{"compound": "F occupying the oxygen site in underdense a-InGaZnO4 (ρ = 5.24 g cm⁻³)", "system": "O site, original bond lengths 1.91 Å (Ga), 1.95 Å (Zn), 2.17 Å (In)", "method": "DD-PBE0", "remark": "a learned potential made the glass; not checked against measurements; one site in one model", "energy of reaction of ½F2 with the oxygen vacancy of charge 0 to give a filled site of charge +1 (Fermi level at the bottom of the conduction band, negative if energetically favourable) [eV]": -3.81, "energy of reaction of ½F2 with the oxygen vacancy of charge +2 to give a filled site of charge +1 (Fermi level at the bottom of the conduction band, negative if energetically favourable) [eV]": -5.77}
{"compound": "substitutional fluorine impurity (F_O) in amorphous Ga2O3", "system": "mean across sites", "method": "r2SCAN", "remark": "a learned potential made the glass; not checked against measurements", "energy of reaction of ½F2 with the oxygen vacancy of charge 0 to give a filled site of charge +1 (Fermi level at the bottom of the conduction band, negative if energetically favourable) [eV]": -4.09, "energy of reaction of ½F2 with the oxygen vacancy of charge +2 to give a filled site of charge +1 (Fermi level at the bottom of the conduction band, negative if energetically favourable) [eV]": -5.22}
{"compound": "O-site N in amorphous In-Ga mixed oxide ([In]:[Ga] = 1:2)", "system": "site-averaged (n = 3), host O bonded to 1 In and 2 Ga before substitution", "method": "HSE06", "remark": "a learned potential made the glass; not checked against measurements, and a related check on crystals missed", "energy of reaction of ½N2 with the oxygen vacancy of charge 0 to give a filled site of charge -1 (Fermi level at the bottom of the conduction band, negative if energetically favourable) [eV]": 0.10, "energy of reaction of ½N2 with the oxygen vacancy of charge +2 to give a filled site of charge -1 (Fermi level at the bottom of the conduction band, negative if energetically favourable) [eV]": 0.45}
{"compound": "substitutional fluorine impurity (F_O) in amorphous In-Ga-Zn-O of composition In:Ga:Zn = 10:1:1", "system": "on O site, pre-defect bond distances to Ga/In/In = 1.84/2.04/2.14 Å", "method": "HSE06 (relaxed in HSE06)", "remark": "a learned potential made the glass; not checked against measurements; one site in one model", "energy of reaction of ½F2 with the oxygen vacancy of charge 0 to give a filled site of charge +1 (Fermi level at the bottom of the conduction band, negative if energetically favourable) [eV]": -4.01, "energy of reaction of ½F2 with the oxygen vacancy of charge +2 to give a filled site of charge +1 (Fermi level at the bottom of the conduction band, negative if energetically favourable) [eV]": -3.95}
{"compound": "O-site F in amorphous Ga-Zn mixed oxide ([Ga]:[Zn] = 1:5)", "system": "O site, d(Ga–O) = 1.82, 1.84 Å and d(Zn–O) = 1.98 Å in the defect-free cell", "method": "HISS", "remark": "a learned potential made the glass; not checked against measurements; one site in one model", "energy of reaction of ½F2 with the oxygen vacancy of charge 0 to give a filled site of charge +1 (Fermi level at the bottom of the conduction band, negative if energetically favourable) [eV]": -4.22, "energy of reaction of ½F2 with the oxygen vacancy of charge +2 to give a filled site of charge +1 (Fermi level at the bottom of the conduction band, negative if energetically favourable) [eV]": -5.03}
{"compound": "O-site N in amorphous Ga-Zn mixed oxide ([Ga]:[Zn] = 1:2)", "system": "on a fourfold-coordinated O site with Zn neighbors at 1.95, 1.97, 2.00 and 2.02 Å in the defect-free host", "method": "HSE06", "remark": "a learned potential made the glass; not checked against measurements, and a related check on crystals missed; one site in one model", "energy of reaction of ½N2 with the oxygen vacancy of charge 0 to give a filled site of charge -1 (Fermi level at the bottom of the conduction band, negative if energetically favourable) [eV]": -0.01, "energy of reaction of ½N2 with the oxygen vacancy of charge +2 to give a filled site of charge -1 (Fermi level at the bottom of the conduction band, negative if energetically favourable) [eV]": -0.49}
{"compound": "F on O's site in amorphous In-Ga-Zn oxide (In:Ga:Zn = 2:3:1)", "system": "at an O site originally bonded to Ga at 1.85 Å, Ga at 2.02 Å, In at 2.09 Å", "method": "HISS", "remark": "a learned potential made the glass; not checked against measurements; one site in one model", "energy of reaction of ½F2 with the oxygen vacancy of charge 0 to give a filled site of charge +1 (Fermi level at the bottom of the conduction band, negative if energetically favourable) [eV]": -4.53, "energy of reaction of ½F2 with the oxygen vacancy of charge +2 to give a filled site of charge +1 (Fermi level at the bottom of the conduction band, negative if energetically favourable) [eV]": -4.81}
{"compound": "F on O's site in amorphous In-Ga-Zn oxide (In:Ga:Zn = 1:4:1)", "system": "at an O site originally bonded to Ga at 1.82 Å, Zn at 1.96 Å, In at 2.08 Å", "method": "HSE06 (relaxed in HSE06)", "remark": "a learned potential made the glass; not checked against measurements; one site in one model", "energy of reaction of ½F2 with the oxygen vacancy of charge 0 to give a filled site of charge +1 (Fermi level at the bottom of the conduction band, negative if energetically favourable) [eV]": -3.69, "energy of reaction of ½F2 with the oxygen vacancy of charge +2 to give a filled site of charge +1 (Fermi level at the bottom of the conduction band, negative if energetically favourable) [eV]": -5.46}
{"compound": "Cl on O's site in amorphous In-Ga-Zn oxide (In:Ga:Zn = 3:2:1)", "system": "at an O site originally bonded to Ga at 1.84 Å, In at 2.08 Å, In at 2.11 Å", "method": "HSE06 (relaxed in HSE06)", "remark": "a learned potential made the glass; not checked against measurements; one site in one model", "energy of reaction of ½Cl2 with the oxygen vacancy of charge 0 to give a filled site of charge +1 (Fermi level at the bottom of the conduction band, negative if energetically favourable) [eV]": -1.60, "energy of reaction of ½Cl2 with the oxygen vacancy of charge +2 to give a filled site of charge +1 (Fermi level at the bottom of the conduction band, negative if energetically favourable) [eV]": -0.99}
{"compound": "substitutional fluorine impurity (F_O) in amorphous In-Ga-Zn-O of composition In:Ga:Zn = 4:1:1", "system": "mean across sites", "method": "HISS", "remark": "a learned potential made the glass; not checked against measurements; the sites that gave a value needn't be typical", "energy of reaction of ½F2 with the oxygen vacancy of charge 0 to give a filled site of charge +1 (Fermi level at the bottom of the conduction band, negative if energetically favourable) [eV]": -4.85, "energy of reaction of ½F2 with the oxygen vacancy of charge +2 to give a filled site of charge +1 (Fermi level at the bottom of the conduction band, negative if energetically favourable) [eV]": -4.73}
{"compound": "O-site N in amorphous In-Ga mixed oxide ([In]:[Ga] = 3:1)", "system": "O site, d(Ga–O) = 1.93, 1.93 Å and d(In–O) = 2.13 Å in the defect-free cell", "method": "HSE06", "remark": "a learned potential made the glass; not checked against measurements, and a related check on crystals missed; one site in one model", "energy of reaction of ½N2 with the oxygen vacancy of charge 0 to give a filled site of charge -1 (Fermi level at the bottom of the conduction band, negative if energetically favourable) [eV]": 0.77, "energy of reaction of ½N2 with the oxygen vacancy of charge +2 to give a filled site of charge -1 (Fermi level at the bottom of the conduction band, negative if energetically favourable) [eV]": 1.87}
{"compound": "substitutional nitrogen impurity (N_O) in amorphous In-Ga-Zn-O of composition In:Ga:Zn = 5:1:3", "system": "O site, original bond lengths 1.79 Å (Ga), 1.88 Å (Zn), 2.10 Å (In)", "method": "HSE06 (relaxed in HSE06)", "remark": "a learned potential made the glass; not checked against measurements, and a related check on crystals missed; one site in one model", "energy of reaction of ½N2 with the oxygen vacancy of charge 0 to give a filled site of charge -1 (Fermi level at the bottom of the conduction band, negative if energetically favourable) [eV]": 1.62, "energy of reaction of ½N2 with the oxygen vacancy of charge +2 to give a filled site of charge -1 (Fermi level at the bottom of the conduction band, negative if energetically favourable) [eV]": 2.17}
{"compound": "N on O's site in amorphous In-Zn oxide (In:Zn = 1:3)", "system": "at an O site originally bonded to In at 2.08 Å, In at 2.11 Å, Zn at 2.15 Å, In at 2.35 Å", "method": "DD-PBE0", "remark": "a learned potential made the glass; not checked against measurements, and a related check on crystals missed; one site in one model", "energy of reaction of ½N2 with the oxygen vacancy of charge 0 to give a filled site of charge -1 (Fermi level at the bottom of the conduction band, negative if energetically favourable) [eV]": 1.14, "energy of reaction of ½N2 with the oxygen vacancy of charge +2 to give a filled site of charge -1 (Fermi level at the bottom of the conduction band, negative if energetically favourable) [eV]": 1.03}
{"compound": "substitutional fluorine impurity (F_O) in amorphous In-Ga-Zn-O of composition In:Ga:Zn = 3:1:2", "system": "on a threefold-coordinated O site with In neighbors at 2.09, 2.10 and 2.15 Å in the pristine host", "method": "HISS", "remark": "a learned potential made the glass; not checked against measurements; one site in one model", "energy of reaction of ½F2 with the oxygen vacancy of charge 0 to give a filled site of charge +1 (Fermi level at the bottom of the conduction band, negative if energetically favourable) [eV]": -4.55, "energy of reaction of ½F2 with the oxygen vacancy of charge +2 to give a filled site of charge +1 (Fermi level at the bottom of the conduction band, negative if energetically favourable) [eV]": -4.22}
{"compound": "substitutional fluorine impurity (F_O) in amorphous In2O3", "system": "on a fourfold-coordinated O site with In neighbors at 2.12, 2.15, 2.17 and 2.47 Å in the defect-free host", "method": "HSE06 (relaxed in HSE06)", "remark": "a learned potential made the glass; not checked against measurements; one site in one model", "energy of reaction of ½F2 with the oxygen vacancy of charge 0 to give a filled site of charge +1 (Fermi level at the bottom of the conduction band, negative if energetically favourable) [eV]": -4.65, "energy of reaction of ½F2 with the oxygen vacancy of charge +2 to give a filled site of charge +1 (Fermi level at the bottom of the conduction band, negative if energetically favourable) [eV]": -3.92}
{"compound": "substitutional fluorine impurity (F_O) in amorphous In-Ga-Zn-O of composition In:Ga:Zn = 5:1:6", "system": "on a threefold-coordinated O site with In neighbors at 2.14, 2.20 and 2.21 Å in the pristine host", "method": "HSE06", "remark": "a learned potential made the glass; not checked against measurements; one site in one model", "energy of reaction of ½F2 with the oxygen vacancy of charge 0 to give a filled site of charge +1 (Fermi level at the bottom of the conduction band, negative if energetically favourable) [eV]": -4.31, "energy of reaction of ½F2 with the oxygen vacancy of charge +2 to give a filled site of charge +1 (Fermi level at the bottom of the conduction band, negative if energetically favourable) [eV]": -3.96}